Computed values

As1 K1 Sn1 (space group P6$_{3}$mc)
functional: a fit to the RPA's screening (on r²SCAN's bands)
screening parameter: 1.11 Å⁻¹

CsGaSe$_{2}$-mC16 (space group C2/c)
functional: a fit to the RPA's screening (on r²SCAN's bands)
screening parameter: 1.16 Å⁻¹

RbNaP2O6 (space group P1)
functional: a fit to the RPA's screening (on r²SCAN's bands)
screening parameter: 1.38 Å⁻¹

Al1 Hg1 S2 (space group P$\bar{1}$)
functional: a fit to the RPA's screening (on r²SCAN's bands)
screening parameter: 1.23 Å⁻¹

Cd1 Cs1 Na1 Se2 (space group I$\bar{4}$m2)
functional: a fit to the RPA's screening (on r²SCAN's bands)
screening parameter: 1.15 Å⁻¹

hexagonal lithium iodide
functional: a fit to the RPA's screening (on r²SCAN's bands)
screening parameter: 1.11 Å⁻¹

Na1 P1 Zn1 (space group P4/nmm)
functional: a fit to the RPA's screening (on r²SCAN's bands)
screening parameter: 1.20 Å⁻¹

Li2CdGeO4 (space group I-42m)
functional: a fit to the RPA's screening (on r²SCAN's bands)
screening parameter: 1.38 Å⁻¹

Cl2 F5 K3 (space group P$\bar{3}$m1)
functional: a fit to the RPA's screening (on r²SCAN's bands)
screening parameter: 1.32 Å⁻¹

Ca5 N6 Si2 (space group C2/m)
functional: a fit to the RPA's screening (on r²SCAN's bands)
screening parameter: 1.36 Å⁻¹

Ag1 Cl5 Li4 (space group C2/m)
functional: a fit to the RPA's screening (on r²SCAN's bands)
screening parameter: 1.31 Å⁻¹

H4 Li2 Mg1 (space group Cmmm)
functional: a fit to the RPA's screening (on r²SCAN's bands)
screening parameter: 1.14 Å⁻¹

CdBr2F8 (space group P4/mcc)
functional: a fit to the RPA's screening (on r²SCAN's bands)
screening parameter: 1.29 Å⁻¹

cesium calcium iodide (space group Cmcm)
functional: a fit to the RPA's screening (on r²SCAN's bands)
screening parameter: 1.17 Å⁻¹

CaZn2P2 (space group P-3m1)
functional: a fit to the RPA's screening (on r²SCAN's bands)
screening parameter: 1.28 Å⁻¹

3R-zinc indium sulfide
functional: a fit to the RPA's screening (on r²SCAN's bands)
screening parameter: 1.24 Å⁻¹

Mg2 P2 Se6 (space group R$\bar{3}$)
functional: a fit to the RPA's screening (on r²SCAN's bands)
screening parameter: 1.21 Å⁻¹

Br2 Ca1 I1 Na1 (space group Cmcm)
functional: a fit to the RPA's screening (on r²SCAN's bands)
screening parameter: 1.19 Å⁻¹

As2 Ca1 Cd2 (space group P$\bar{3}$m1)
functional: a fit to the RPA's screening (on r²SCAN's bands)
screening parameter: 1.23 Å⁻¹

YGaGeO5 (space group Pbam)
functional: a fit to the RPA's screening (on r²SCAN's bands)
screening parameter: 1.46 Å⁻¹

cesium hydride (space group Pm$\bar{3}$m)
functional: a fit to the RPA's screening (on r²SCAN's bands)
screening parameter: 1.16 Å⁻¹

Cl1 Ga1 Se1 (space group Pnnm)
functional: a fit to the RPA's screening (on r²SCAN's bands)
screening parameter: 1.21 Å⁻¹

Au1 Ca3 Na2 Sb3 (space group Amm2)
functional: a fit to the RPA's screening (on r²SCAN's bands)
screening parameter: 1.15 Å⁻¹

CsLaTe2 (space group R-3m)
functional: a fit to the RPA's screening (on r²SCAN's bands)
screening parameter: 1.14 Å⁻¹

Cd1 N2 Si1 (space group I$\bar{4}$2d)
functional: a fit to the RPA's screening (on r²SCAN's bands)
screening parameter: 1.44 Å⁻¹

Ge1 O4 Ti1 (space group I$\bar{4}$)
functional: a fit to the RPA's screening (on r²SCAN's bands)
screening parameter: 1.16 Å⁻¹

Br2 S2 Sn3 (space group C2/m)
functional: a fit to the RPA's screening (on r²SCAN's bands)
screening parameter: 1.17 Å⁻¹

Br6 Sb1 Y1 (space group R3)
functional: a fit to the RPA's screening (on r²SCAN's bands)
screening parameter: 1.17 Å⁻¹

Ac1 F6 Li2 Rb1 (space group P4/mmm)
functional: a fit to the RPA's screening (on r²SCAN's bands)
screening parameter: 1.49 Å⁻¹

In(SH)S (space group Pmn21)
functional: a fit to the RPA's screening (on r²SCAN's bands)
screening parameter: 1.25 Å⁻¹

Cs2TlBiCl6 (space group Fm-3m)
functional: a fit to the RPA's screening (on r²SCAN's bands)
screening parameter: 1.12 Å⁻¹

Cd1 Ge1 S4 Sn1 (space group I$\bar{4}$)
functional: a fit to the RPA's screening (on r²SCAN's bands)
screening parameter: 1.23 Å⁻¹